Computed values

[Ta(C2H4O2)(OH)4]⁻(aq) (distorted octahedral, singlet, ligand bound by 2 alcohol O; ligand, in any protonation state: ethylene glycol) was studied in B3LYP-D4/C-PCM with no outer waters, where its O-H bond length of the most positive H equals 0.968 Å, its zero-point energy equals 299.9 kJ/mol and its coordination number of Ta equals 6.
an NbOI2-type monolayer of TaOClBr (Cl and Br on alternate bridges, with the metals paired across Cl) (in a form with no polar shift, on its own relaxed lattice) was studied in PBEsol (remark: not checked against measurements; it has no polar well), where its energy relative to the polar form equals 0.0 meV per 8-atom cell.
An O atom (bonded to 1 In and 2 Ga at 1.83 to 2.13 Å) in amorphous 1:4:1 indium-gallium-zinc oxide (quenched, defect-free, sample ID 6) was studied in LAK on r2SCAN geometries (remark: such values missed their lab check; a learned potential made the glass), where its quadrupole coupling C_Q of ¹⁷O equals 4.47 MHz.
Br adsorbed on clean Ir(100), coverage 0.9 nm⁻² (A = 1.18 nm² per surface cell) was studied in r2SCAN+rVV10 (remark: from a provisional projection), where its mean ICOHP of the intact back bonds to Ir before the modification (surface Ir bonded to 1 Br of the added atoms) equals -1.62 eV and its mean ICOHP of the intact back bonds to Ir after the modification (surface Ir bonded to 1 Br of the added atoms) equals -1.52 eV.
Within r2SCAN+rVV10, Mo(CO)6/a-HfO2 (6.7 F nm⁻²) (molecularly adsorbed at 0.84 per nm²) (remark: one small patch, and a learned potential made the glass; the surface is metastable, as it has a lower form) is found to have a net Bader charge on the adsorbate of 0.05 e and a vacuum level shift on adsorption of -0.64 eV.
Within B2GP-PLYP-D3(BJ)//ωB97X-D3(BJ), the gas-phase ion-pair formation e⁻ + SbCl2(OiPr) → SbCl2⁻ + OiPr⁺ (rearranged) + e⁻ (remark: not checked against measurements; a ground state's spin is unsure) is found to have a thermochemical threshold energy at 0 K of 7.04 eV.
Within LAK on r2SCAN geometries, a Ga atom (bonded to 4 O; 2.44 Å from the defect) at an O vacancy with one H 3.0 Å away (charge -1; as H on metal; the missing O was bonded to 2 Ga and 2 Zn; the metals nearest to the vacant site are Ga at 1.1 Å, Ga at 1.7 Å, Zn at 2.5 Å, Ga at 3.2 Å and Zn at 3.4 Å) in a-GaZnO (Ga:Zn = 2:1) (remark: such values missed their lab check; a learned potential made the glass; metals trap two of the electrons; includes a lasting rearrangement of the glass) is found to have a quadrupole coupling C_Q of ⁷¹Ga of 21.2 MHz.
Within r2SCAN, Mo at the coincidence interface of Ru(0001) with N-terminated WC-type TaN(0001) (one solute atom per 1.01 nm², matched at 16:13 surface cells, rotated by 13.9°, TaN strained by 2.2% and 2.2%) (remark: this method missed its lab check; an idealized interface, with no sites tried inside the TaN; the fracture surfaces are metastable) is found to have a Rice-Wang change in the work of separation per solute atom (negative if embrittling) (solute on the Ru fracture surface) of 0.47 eV and a change in the work of separation per area (solute on the Ru fracture surface) of 0.07 J/m².
Within PBEsol on r2SCAN geometries, Na on Ni's site in Ni3Si (Pm-3m) (remark: not checked against measurements) is found to have a solution energy (against bulk Na and bulk Ni) of 3.20 eV.
Within ωB97M-V/SMD//B3LYP-D4 with no outer waters, aqueous [Ru(C2H3N3)2(H2O)4]²⁺ (octahedral, singlet, ligand bound by 2 ring N, protonated at ring N ×2; ligand, in any protonation state: 1,2,4-triazole) is found to have an intrinsic atomic orbital charge on Ru of 0.85 e, a mean intrinsic atomic orbital charge per 1,2,4-triazole ligand of 0.27 e, a mean intrinsic atomic orbital charge per water ligand of 0.15 e and an intrinsic atomic orbital charge on the most positive H of 0.434 e.
Within r2SCAN+rVV10, Pca2₁ Hf0.5Zr0.5O2 with 6.25% Pr on cation sites, compensated by vacancies on 1.56% of O sites (σ = 0, Hf15Zr15Pr2O63 SQS (one configuration), monodomain, direction 1 = longest axis, direction 3 = +P defined from the fluorite structure) (remark: not checked against measurements) is found to have a piezoelectric constant e33 of -1.60 C/m², a piezoelectric constant e31 of -1.56 C/m², a piezoelectric constant e32 of -1.75 C/m², a piezoelectric constant e15 of -0.26 C/m² and a piezoelectric constant e24 of 0.64 C/m².
Si2H6(ads) → SiH3SiH2(ads) + H(ads) on iPr-dad-precovered (0.6 nm⁻²) Ni/Si-terminated NiSi(111) (1.54 nm² cell, iPr-dad: 1,4-diisopropyl-1,4-diazabutadiene) was studied in RPBE//rev-vdW-DF2 (remark: not checked against measurements; an adsorbed state may be short-lived), where its reaction energy (each species adsorbed separately) equals -1.40 eV.
Within HSE06, Fe on Ga's site next to Zn on Ga's site in wurtzite GaN (P63mc) (charge -1, spin 5/2, about Cs symmetry, nucleus: N with 2 Ga at 1.91 Å, 1 Fe at 1.92 Å and 1 Zn at 2.03 Å, 1.92 Å from the atom with the most spin) is found to have a principal ¹⁴N hyperfine value (smallest in size) of 4.06 MHz, a principal ¹⁴N hyperfine value (middle in size) of 4.83 MHz, a principal ¹⁴N hyperfine value (largest in size) of 7.12 MHz and a core-polarization part of the isotropic ¹⁴N hyperfine coupling of -1.95 MHz.
the aqueous oxidation of the Si-Sb bond of Si(OH)3-SbH2 (a cluster model of antimony-doped silicon) by peracetic acid (3 further explicit waters, etchant at 1 mol/L, a second alternative to the lowest path found, multistep oxidation) was studied in LC-ωPBE-D3(BJ)/SMD//B3LYP-D4 (remark: this method missed its lab check; rough, as a constrained structure stands in for a saddle), where its Gibbs energy barrier at 25 °C (largest rise from the reactants or any minimum reached first) equals 99.3 kJ/mol.
The recoil ejection of F from the surface of H-passivated Si(110) (one H per top-layer Si) after substitution of F for H at 9.6 nm⁻² (7.238 eV F recoil perpendicular to and away from the surface, site 0.05 Å below the outermost atom, 1 F–Si surface bond, cell area 1.25 nm², 0 K, one run) was studied in r2SCAN molecular dynamics, where its kinetic energy of the F along the normal (at 6.52 fs) equals 5.75 eV, its kinetic energy of the F along the normal (at 14.16 fs) equals 3.78 eV, its kinetic energy of the F along the normal (at 23.58 fs) equals 2.26 eV, its kinetic energy of the F along the normal (at 35.4 fs) equals 1.33 eV, its kinetic energy of the F along the normal (at 49.9 fs) equals 0.82 eV and its kinetic energy of the F along the normal (at 70.04 fs) equals 0.54 eV.
Si on In's site next to a vacancy of In in bixbyite In2O3 (Ia-3) (charge -2, C1 symmetry, local vibrational mode: the 3rd highest of 4) was studied in PBEsol at r2SCAN's lattice (remark: its lab check passed, but had no case like this), where its harmonic wavenumber equals 771 cm-1.
CoFe (Pm-3m) ((110)[001] shear loading, all other σij = 0) was studied in PBEsol, where its stiffness of the softest long-wavelength acoustic wave (at 14% shear strain) equals 26.5 GPa and its stiffness of the softest long-wavelength acoustic wave (at 17.5% shear strain) equals 13.7 GPa.
An ordered monolayer of the thiol C12H23F3S (R-SH → RS* + ½ H2, R = 12,12,12-trifluorododecyl) on bare NiAl(110) (4.33 molecules per nm², 1 per cell) was studied in BEEF-vdW on rev-vdW-DF2 geometries (remark: this kind of calculation missed its lab check; such changes were mostly too negative), where its change in work function on coating equals -0.10 eV.
Within optB88-vdW on rev-vdW-DF2 geometries, an ordered monolayer of the thiol C10H5F17S (R-SH → RS* + H*, R = 1H,1H,2H,2H-perfluorodecyl, H* on a surface anion) on pristine (100) face of MgO (packing density 3.79 molecules/nm², 2 per supercell) (remark: this kind of calculation missed its lab check; such changes were mostly too negative; protons moved, so the layer isn't quite the equation's product) is found to have a change in work function on coating (the step in the vacuum level, with no band bending) of 2.10 eV.
Substitutional Ta on the Zn site (TaZn) in ordered Mg0.25Zn0.75Se (P-43m) (alloy with ordered site occupancies) was studied in HSE06, where its zero phonon line (electron capture at charge +2) equals 1.54 eV, its relaxation energy (electron capture at charge +2) equals 0.31 eV, its mean phonon energy (electron capture at charge +2) equals 28 meV, its lower bound on the Huang Rhys factor (electron capture at charge +2) equals 11.2, its classical barrier to nonradiative capture (electron capture at charge +2) equals 1.22 eV and its emission peak if radiative (electron capture at charge +2) equals 1.23 eV.
a 4-atom Sb cluster on TiN(111), with a full layer of NH in the places of the next N (lowest form found, unreacted with the surface) was studied in RPBE (remark: the same calculation in r2SCAN+rVV10 missed its lab check; another search's cluster is lower in this method; an idealized termination), where its binding energy per atom against free atoms (positive if bound) equals 2.14 eV and its energy to split into adsorbed clusters of 2 and 2 atoms equals 2.58 eV.
Within binary-encounter-Bethe (BEB) theory on G0W0 levels//ωB97X-D3(BJ), gaseous In(OEt)3 (name: triethoxoindium) (remark: not checked against measurements) is found to have an electron-impact ionization rate coefficient (Maxwellian electrons, kT = 2 eV) of 5.3e-16 m³/s, an electron-impact ionization rate coefficient (Maxwellian electrons, kT = 3 eV) of 4.6e-15 m³/s, an electron-impact ionization rate coefficient (Maxwellian electrons, kT = 5 eV) of 3.2e-14 m³/s and an electron-impact ionization rate coefficient (Maxwellian electrons, kT = 10 eV) of 1.8e-13 m³/s.
Within PBEsol at r2SCAN's lattice, the H-vacancy pair (H(i)–V(O)) in α-quartz GeO2 (P3121) (charge state -1, C2 symmetry) (remark: the structure may be metastable in r2SCAN) is found to have a bond length H-O (at the defect) of 0.983 Å and a distance H···O (to the nearest acceptor that the defect's H faces) of 2.057 Å.
the reaction 1/2 [ScBr3]2(g) + 7/2 Si2Cl6(g) → ScSi(s) + 3 SiBrCl3(g) + 3 SiCl4(g) was studied in rev-vdW-DF2 (remark: this method missed its lab check, putting depositions too far uphill), where its electronic reaction energy equals 1.22 eV, its reaction free energy with each gas at 1 bar (200 °C) equals 0.06 eV, its reaction free energy with each gas at 1 bar (300 °C) equals -0.15 eV and its reaction free energy with each gas at 1 bar (400 °C) equals -0.36 eV.